| Crystal | Space group | Case | Method | Remark | Result |
|---|---|---|---|---|---|
| Hg2S3Te3Zn4 | P3m1, #156 | - | r²SCAN | - | density 6.062 g/cm³; mean distance to the nearest neighbour 2.496 Å; lattice constant a 4.176 Å; lattice constant c 20.71 Å; mean distance from the Hg site to its 4 nearest neighbours 2.671 Å |
| NbAl5 | Amm2 | - | SCAN | - | density of states within about 0.2 eV of the Fermi level 0.368 states/eV per atom |
| GeO8SSe | Cm, #8 | - | r2SCAN+D3(BJ) | - | density 3.565 g/cm³; mean distance to the nearest neighbour 1.594 Å; lattice constant c 4.543 Å; β of the conventional cell 97.71 °; mean distance from S to its 4 nearest neighbours 1.499 Å; mean distance from Se to its 4 nearest neighbours 1.665 Å |
| C2LiO2 | C2/m, #12 | - | MACE-MPA-0 (machine-learned potential) | - | energy of formation -1.24 eV/atom |
| γ-Ge3N4 | - | uniaxial strain ∥ [001]: +2% | Hartree-Fock | - | volume 9.7 Å³/atom |
| GaInSb2 | P-4m2, #115 | +1.8% [110]/[001] shear strain | PET-MAD-S 1.6 (machine-learned potential) | without LO-TO splitting | top optical phonon 212 cm-1 |
| Au2MoTa3 | Amm2, #38 | - | PBEsol | doubtful: the cell and its end members may not have kept one structure | energy of mixing from Ta2Au and Mo2Au in the Fmmm structure -34.19 meV/atom |
| Al3Ni2Ru | P4/mmm, #123 | - | PBEsol | - | volume 12.3 Å³/atom |
| OSe3Sr4 | R-3m, #166 | - | r²SCAN | - | volume 27.0 Å³/atom |
| C3NNb4 | P4/mmm, #123 | in the Hf4C3N lattice | HSE12 | - | computed band gap 0.00 eV |
| Al2PdRh3Ta2 | I4mm, #107 | - | r²SCAN | - | volume 14.5 Å³/atom |
| CuLiSb2Sr2 | P-6m2, #187 | - | LDA | doubtful: it includes the strain energy of another functional's geometry | energy of formation -0.83 eV/atom |